Q: What does r2SCAN+rVV10 give for copper germanium telluride (space group Imm2)?
A: The net magnetic moment is 0.00 μB per atom.

Q: What does r2SCAN give for RuMn3C (space group P-4m2)?
A: The net magnetic moment is 0.00 μB per atom.